crystal, case, functional, remark, result
α-alumina, "silicon-carbon pair (SiAl–CO), charge -3, atom: C with 1 Si at 1.70 Å and 3 Al at 1.88 to 1.96 Å, part of the defect", HSE06 ΔSCF on r2SCAN geometries, such values missed their lab check, C 1s core-level binding energy shift relative to substitutional C on the Al site in charge state +1 -13.94 eV
nitrided SiO2 on the polar faces of 4H-SiC, C atom (bonded to 1 H at 1.11 Å and 3 Si at 1.84 to 1.88 Å; bonded to the added H; 1.1 Å into the 4H-SiC from the interface at the C face (000-1) of 4H-SiC) at interstitial H (charge -1; 2.1 Å into the 4H-SiC from the interface at the C face (000-1) of 4H-SiC) in a stack, PBEsol ΔSCF on HSE06 geometries, atoms' shifts narrowly missed their lab check; one small model of the interface, "XPS binding-energy shift of C 1s from the same atom's defect-free value -2.70 eV; initial-state part of the defect-induced C 1s BE shift (same atom, with vs. without the defect) -2.80 eV; final-state (screening) contribution to the C 1s binding energy shift relative to the same atom in the defect-free structure 0.10 eV"
bare W(110) slab, "C atom (in C8H10O2Ru; bonded to 3 C and Ru; one of 2 alike) of the adsorbed product of the step Ru(dmbd)(CO)3 → Ru(dmbd)(CO)2* + CO* (dmbd = 2,3-dimethylbutadiene), θ = 0.88 nm⁻²", PBEsol ΔSCF on r2SCAN+rVV10 geometries, "not checked against measurements; the product may have lower forms; a charge-transfer final state, so the main line may lie higher", "core-level C 1s binding-energy shift (relative to C bonded to 3 C and Ru in gaseous Ru(dmbd)(CO)3, after adding the adsorbate-free surface's work function) -1.39 eV"
bare Ru(0001), "C atom (bonded to 3 H and C, and to Ru of the surface) of intact adsorbed Mo(NtBu)2(NMe2)2, coverage 0.63 per nm²", RPBE ΔSCF on r2SCAN+rVV10 geometries, "not checked against measurements; partly dissociated, with a bond stretched by over 18%", "core-level C 1s binding-energy shift (relative to C bonded to 3 H and C in gaseous Mo(NtBu)2(NMe2)2, after adding the adsorbate-free surface's work function) -0.65 eV"
α-cristobalite SiO2(101) with 4.9 single silanols per nm², "C atom (in C2H6AlO; bonded to 3 H and O) of the adsorbed product of the step O-AlMe2* + N2O → O-AlMe(OMe)* + N2 (earlier: AlMe3 monomer binds at O-H and loses Me as CH4), coverage 0.61 per nm²", r2SCAN ΔSCF on r2SCAN+rVV10 geometries, not checked against measurements; the product may have lower forms, "C 1s core-level shift (CLS) referenced to C coordinated by 3 H and Al in the free AlMe3 molecule 2.41 eV; initial-state contribution to the C 1s core-level shift relative to C bonded to 3 H and Al in gas-phase AlMe3 2.55 eV; C 1s core-level shift, final-state (screening) term, referenced to C bound to 3 H and Al in gaseous Al(CH3)3 -0.14 eV"
"hydroxylated monoclinic HfO2(-111), with 2.3 terminal OH and 2.3 bridging OH per nm²", "C atom (in C2H7HfNO; bonded to 3 H and N; one of 2 alike) of the adsorbed product of the step (O)2Hf(NMe2)2* + H2O → (O)2Hf(NMe2)(OH)* + HNMe2 (earlier: Hf(NMe2)4 binds at O-H and loses NMe2 as HNMe2, then the grafted group loses NMe2 as HNMe2 to another O-H), coverage 0.76 per nm²", r2SCAN ΔSCF on r2SCAN+rVV10 geometries, not checked against measurements; the product may have lower forms, "core-level shift of C 1s, referenced to C bonded to 3 H and N in isolated Hf(NMe2)4, mean of 8 such atoms -0.40 eV; ΔBE_initial(C 1s) vs. C bonded to 3 H and N in gas-phase Hf(NMe2)4, 8-atom mean 0.58 eV; screening contribution to the C 1s CLS relative to gas-phase TDMAHf (C bonded to 3 H and N, averaged over 8 such atoms) -0.98 eV"
bare AlN(10-10), "C atom (bonded to H and 2 C; 3.0 Å above the adsorbate-free surface's top heavy atom) of adsorbed Pt(MeCp)Me3 (with a ligand detached from its metal), coverage 1.08 per nm²", PBEsol ΔSCF on r2SCAN+rVV10 geometries, "not checked against measurements; partly dissociated, with a bond stretched by over 18%", "core-level C 1s binding-energy shift (relative to C bonded to H, 2 C and Pt in gaseous Pt(MeCp)Me3, 1.41, 1.43 and 2.33 Å from its heavy neighbours) -1.12 eV"
"(OH + H)/GaN(10-10) (one Ga-OH bond per top Ga, one N-H bond per top N)", "C atom (in C8H25HfN4; bonded to 3 H and N; one of 8 alike) of reacted Hf(NMe2)4 (split into C6H18HfN3 (on O) and C2H7N (with H from the slab, with no bond to the surface)), θ = 1.01 nm⁻²", HSE06 ΔSCF on r2SCAN+rVV10 geometries, not checked against measurements; other products may be lower, "core-level shift of C 1s, referenced to C bonded to 3 H and N in isolated Hf(NMe2)4, mean of 8 such atoms -0.96 eV"